Computed values

We ran HSE06@PBE on an atomically thin sheet of Al₄TeSeS₂ and found that its calculated electronic band gap is 2.12 eV.
When GaAl₂YN₄ (No. 10) is calculated with r2SCAN meta-GGA, the calculated electronic band gap is 1.32 eV.